{"compound": "InRhTiO5", "space_group": "No. 9", "method": "r²SCAN", "ΔH_f [eV atom⁻¹]": -2.05}
{"compound": "SnWO3", "space_group": "No. 2", "system": "treated as non-magnetic", "method": "r2SCAN+rVV10", "ΔH_f [eV atom⁻¹]": -1.80}
{"compound": "CaTcSiO5", "space_group": "No. 15", "method": "r²SCAN", "ΔH_f [eV atom⁻¹]": -2.67}
{"compound": "LaTi4Pd2", "space_group": "P-3m1", "method": "r²SCAN", "ΔH_f [eV atom⁻¹]": -0.23}
{"compound": "CoGe2", "space_group": "No. 225", "method": "r²SCAN", "ΔH_f [eV atom⁻¹]": -0.01}
{"compound": "Mn2NiGa", "space_group": "No. 225", "method": "r²SCAN", "ΔH_f [eV atom⁻¹]": -0.24}
{"compound": "Sc2WN4", "space_group": "No. 63", "method": "r²SCAN", "ΔH_f [eV atom⁻¹]": -1.37}
{"compound": "Ba2MoN2", "space_group": "No. 12", "method": "r²SCAN", "ΔH_f [eV atom⁻¹]": -0.70}
{"compound": "VPO5", "space_group": "No. 11", "method": "r²SCAN", "ΔH_f [eV atom⁻¹]": -2.27, "experiment": "VPO5 (phase not stated): formation enthalpy = -1658.5 kJ/mol (298 K)"}
{"compound": "LuNbGe", "space_group": "Pnma", "method": "r²SCAN", "ΔH_f [eV atom⁻¹]": -0.63}
{"compound": "YVCo3", "space_group": "No. 119", "method": "r²SCAN", "ΔH_f [eV atom⁻¹]": 0.03}
{"compound": "Sn3O5Te", "space_group": "No. 2", "method": "r2SCAN+rVV10", "ΔH_f [eV atom⁻¹]": -1.62}
{"compound": "ScTi3Mn4", "space_group": "No. 229", "method": "r²SCAN", "ΔH_f [eV atom⁻¹]": -0.05}
{"compound": "Li3IrH6", "space_group": "P-31m", "method": "HSEsol", "ΔH_f [eV atom⁻¹]": -0.58}
{"compound": "ordered Sr0.375Ca0.625MnO3", "space_group": "No. 26", "method": "r²SCAN", "ΔH_f [eV atom⁻¹]": -2.60}
{"compound": "RbFe4Sb12", "space_group": "No. 204", "method": "r²SCAN", "ΔH_f [eV atom⁻¹]": -0.02}
{"compound": "Fe5N", "space_group": "C2/c", "method": "r²SCAN", "ΔH_f [eV atom⁻¹]": -0.03}
{"compound": "NbNi3P3", "space_group": "No. 62", "method": "r2SCAN+rVV10", "ΔH_f [eV atom⁻¹]": -0.61}
{"compound": "Sr2Mn2AsP2H", "space_group": "No. 63", "method": "r²SCAN", "ΔH_f [eV atom⁻¹]": -0.90}
{"compound": "Ca2GaSnN3", "space_group": "No. 8", "method": "r²SCAN", "ΔH_f [eV atom⁻¹]": -0.72}
{"compound": "Zn3HfPN5", "space_group": "No. 8", "method": "r2SCAN+rVV10", "ΔH_f [eV atom⁻¹]": -0.83}
{"compound": "Sr2Ti2AsF5", "space_group": "No. 129", "method": "r2SCAN+U", "ΔH_f [eV atom⁻¹]": -3.08}
{"compound": "ZnGaPS", "space_group": "No. 160", "method": "r²SCAN", "ΔH_f [eV atom⁻¹]": -0.73}
{"compound": "Sc2Te3", "space_group": "No. 167", "method": "r2SCAN+rVV10", "ΔH_f [eV atom⁻¹]": -1.41}